{"compound": "B1 baria", "method": "HSE06", "electronic permittivity": 3.68, "experiment": "electronic permittivity = 3.83 (rocksalt)"}
{"compound": "rutile zinc(II) fluoride", "method": "RPBE", "electronic permittivity": 2.52}
{"compound": "cubic ZnCr2O4 (zinc chromite)", "space_group": "Fd-3m", "system": "geometry optimized at the r²SCAN+U level", "method": "r²SCAN+U with independent particles and HSE06's gap", "electronic permittivity": 4.26}
{"compound": "stibnite-type bismuth sulphide", "system": "after r2SCAN+rVV10 structural relaxation", "method": "r²SCAN with spin-orbit coupling", "remark": "by independent particles and with the shift to HSE06's gap", "electronic permittivity": 13.1, "experiment": "electronic permittivity = 10.9 (orthorhombic)"}